rev-vdW-DF2 gives Ru(acac)2(CO)2 adsorbed on Ru(0001) precovered with 3.8 NH per nm² (1.59 nm² cell, acac: acetylacetonate) a longest Ru-C bond length within the adsorbate of 2.15 Å. rev-vdW-DF2 gives RuCp2 adsorbed on Al-terminated RuAl(100) a longest Ru-C bond length within the adsorbate of 2.19 Å and a longest C-C bond length within the adsorbate of 1.44 Å. rev-vdW-DF2 gives RuCp2 adsorbed on Ru/Si-terminated CsCl-type RuSi(110) a longest Ru-C bond length within the adsorbate of 2.21 Å and a longest C-C bond length within the adsorbate of 1.45 Å.